Within transition-state theory on PBEsol with r2SCAN+rVV10's prefactor, a single Pt adatom on Mo(110) under 1.5% of biaxial compression (remark: not checked against measurements) is found to have a Γ_hop per path in the easiest direction at 25 °C of 110 s⁻¹, a Γ_hop per path in the easiest direction at 100 °C of 11000 s⁻¹, a Γ_hop per path in the easiest direction at 250 °C of 2.2e+06 s⁻¹ and a Γ_hop per path in the easiest direction at 400 °C of 4.1e+07 s⁻¹.
an isolated Co adatom on Al(111) with 25% Ag in the top layer was studied in transition-state theory on r2SCAN+rVV10 (remark: not checked against measurements; a lower site may have been missed; the adatom is metastable, as it's lower once it enters or rearranges the surface; functionals disagree on its spin; the added element's arrangement is assumed), where its Γ_hop per path in the easiest direction at 25 °C equals 3e+06 s⁻¹, its Γ_hop per path in the easiest direction at 100 °C equals 4.9e+07 s⁻¹, its Γ_hop per path in the easiest direction at 250 °C equals 1.2e+09 s⁻¹ and its Γ_hop per path in the easiest direction at 400 °C equals 7.1e+09 s⁻¹.
Within transition-state theory on RPBE with r2SCAN+rVV10's prefactor, one Mo atom adsorbed on two Cu monolayers grown pseudomorphically on Ir(111) (remark: not checked against measurements; the adatom is metastable, as it's lower once it enters or rearranges the surface; functionals disagree on its spin; the added element's arrangement is assumed; only a scale, as the barrier is under 3 kT) is found to have a Γ_hop per path in the easiest direction at 25 °C of 3e+12 s⁻¹.
Within transition-state theory on RPBE, a single Co adatom on Cu(100) with a quarter monolayer of Cl (remark: not checked against measurements; the added element's arrangement is assumed; the prefactor is assumed, and may be tenfold off) is found to have a Γ_hop per path in the easiest direction at 25 °C of 3.4e+08 s⁻¹, a Γ_hop per path in the easiest direction at 100 °C of 3.1e+09 s⁻¹, a Γ_hop per path in the easiest direction at 250 °C of 4.1e+10 s⁻¹ and a Γ_hop per path in the easiest direction at 400 °C of 1.8e+11 s⁻¹.
a single Mg adatom on Rh(110) was studied in transition-state theory on PBEsol (remark: the same calculation in r2SCAN+rVV10 missed its lab check on barriers), where its Γ_hop per path in the easiest direction at 25 °C equals 1.7e+08 s⁻¹, its Γ_hop per path in the easiest direction at 100 °C equals 1.2e+09 s⁻¹, its Γ_hop per path in the easiest direction at 250 °C equals 1.1e+10 s⁻¹ and its Γ_hop per path in the easiest direction at 400 °C equals 3.7e+10 s⁻¹.